B20 NiSi (P213), Al substituting for Ni, 12.5% Al by GGA-PBEsol -> density of states within about 0.4 eV of the Fermi level 0.437 states/eV per atom
3R-tantalum carbosulfide (R-3m, #166) by LDA -> density of states within about 0.4 eV of the Fermi level 0.257 states/eV per atom